crystal  symmetry  theory  remark  result
SnAg<sub>2</sub>Te<sub>2</sub>S(201) slab  Cmc2<sub>1</sub>, #36  r2SCAN meta-GGA  perhaps lowered by a distortion  surface formation energy 0.26 J m⁻²
Ni<sub>3</sub>Hf<sub>2</sub>As<sub>3</sub>  Pnma, #62  r2SCAN meta-GGA  -  net spin moment 0.00 μB per atom
GaAg<sub>2</sub>NaF<sub>6</sub>  P2<sub>1</sub>/c, #14  r2SCAN meta-GGA  -  rigidity modulus 22 GPa; elastic modulus 58 GPa
monoclinic NbAlO<sub>4</sub>  -  r2SCANh  -  computed minimum direct band gap 5.19 eV; crystal density 4.36 g/cm³; energy above the convex hull of competing phases -28 meV per atom
Cu<sub>2</sub>LiO<sub>2</sub>  Pnma, #62  r2SCAN meta-GGA  -  mean atomic volume 10.0 Å3/atom
ZnCa<sub>3</sub>O  Pm-3m, #221  r2SCAN+rVV10  -  crystal density 3.06 g/cm³; energy above the convex hull of competing phases 53 meV per atom; energy of cohesion 3.59 eV/atom; D(E<sub>F</sub>) 0.52 per eV per atom
ScNi4P2  P42/mnm  r2SCAN meta-GGA  -  electrical resistivity of a square nanowire 8 nm wide at 300 K (r2SCAN, with any SOC correction) 44.2 μΩ·cm; Drude relaxation time at 300 K (r2SCAN, with any spin-orbit correction) 14.6 fs; electrical resistivity due to phonon scattering at 77 K in the Ziman approximation, using r2SCAN with any correction for spin-orbit interaction 5.04 μΩ·cm; plasma frequency (r2SCAN, with any SOC correction) 2.75 eV; relative increase in electron-phonon resistivity with temperature at 300 K in r²SCAN (spin-orbit correction included, if any) 0.387 % per K; resistivity anisotropy ρ<sub>max</sub>/ρ<sub>min</sub> (r2SCAN, with any spin-orbit correction) 1.64
AlGeSe<sub>3</sub>  P-31m, #162  HSE06 hybrid DFT  -  computed bandgap energy 2.08 eV
Ti<sub>3</sub>Na<sub>2</sub>O<sub>7</sub>  P2<sub>1</sub>/m, #11  r2SCAN, on the structure from r2SCANh, of the electrons alone, at long wavelengths  -  index of refraction computed with r²SCAN 2.040; r2SCAN birefringence 0.262
ordered Hf<sub>0.75</sub>Ti<sub>0.25</sub>O<sub>2</sub>  P-1, #2  DD-r2SCANH with spin-orbit coupling  -  computed bandgap energy 5.14 eV
VTeI  I-4m2  r2SCAN meta-GGA  the magnetic order is undecided  net spin moment 0.67 μB per atom
Nb<sub>3</sub>ScC<sub>4</sub>  Cmmm, #65  r2SCAN, from the optical spectrum  -  plasma frequency ω<sub>p</sub> of the free electrons 5.16 eV